Computed values

compound; symmetry; case; method; remark; result
AlGaNAs; Cm; V(Al)^{×} (next to 3 N), 36 atoms per supercell; HSE06; -; electronic DOS in a window of about ±0.4 eV centered on the Fermi energy 0.142 states/eV per atom
PdRhLaSbAs; P4/nmm; C(i)^{×}, 30-atom simulation cell, with respect to the elemental phases; r2SCAN; -; defect formation energy 3.0 eV
CoPt2Pd; R-3m; (11-20) surface, 8.1 Å film; HSE12; -; net magnetization 0.9 μB per atom
Ni2PtRh; I-4m2; (100) face, 7.3-Å-thick slab; PBEsol; -; net magnetization 0.4 μB per atom
Fe2Ir5Ni2; C2/m; -; PET-OMat-S (machine-learned potential); not the ground state; "Hill shear modulus 120.1 GPa; aggregate Young's modulus Y (VRH) 302.2 GPa; Poisson's ratio (Voigt–Reuss–Hill average) 0.258; longitudinal wave speed c_L in a polycrystal 4.720 km/s; speed of sound (shear waves, polycrystal) 2.695 km/s; Debye characteristic temperature from elastic data 376.5 K"
Co5Ga; C2/m; -; r2SCAN; -; "unit-cell parameter a 7.991 Å; lattice parameter b 3.549 Å; unit-cell parameter c 5.051 Å; crystal density 8.922 g/cm³; average nearest-neighbor distance 2.477 Å; angle between the a and c axes of the conventional cell 108.8 deg"
ordered ZnS0.75Te0.25; R3m; V(Zn)^{×} (site 1 of 4), 32-atom simulation cell, with respect to the elemental phases; PBEsol; doubtful; defect formation energy 2.0 eV
CuCs5As2; R-3m; -; PBEsol; -; lowest q = 0 optical phonon frequency ν_opt (minus sign if imaginary) 30.07 cm⁻¹
antifluorite lithium oxide; -; Re(Li), substituted fraction x = 1/32; r2SCAN; doubtful: it includes the strain energy of another functional's geometry; substitution energy 8.6 eV
Hf2CN; P4/nmm; (110) surface, 11.4 Å film; HSE06; -; work function φ 2.6 eV
BiK2RbI6; R3; -; DD-r2SCANH; -; "computed width of the largest electronic gap close to E_F 5.022 eV; computed occupied-unoccupied gap 5.022 eV"
ScPd2Cu; I4/mmm; (100) surface, 6.0 Å film; LDA; doubtful: it includes the strain energy of another functional's geometry; surface energy 2.1 J/m²
MnPd14Ag; P4/mmm; -; HSE06; -; maximum local spin moment 4.457 μB
Cd2Ta2O7; C2/m; -; r2SCAN-L; doubtful: it includes the strain energy of another functional's geometry; formation energy from the elements -2.4 eV atom⁻¹
Nb12Ga6B5C; P-31m; -; BEEF-vdW; -; electronic DOS in a window of about ±0.4 eV centered on the Fermi energy 0.336 states/eV per atom
Al3NiFe4; Cmmm; -; MS-PBEl; doubtful; "electronic DOS in a window of about ±0.4 eV centered on the Fermi energy 0.803 states/eV per atom; near-E_F spin polarization -7.23 %; maximum local spin moment 1.158 μB"